cubic NiCuTe(110) surface (F-43m), film 4.1 angstroms in thickness | DFT (PBEsol) | work function 4.75 eV
orthorhombic V₃Ru(001) surface (Cmcm), film 10.4 angstroms in thickness | DFT (PBEsol) | work function 4.71 eV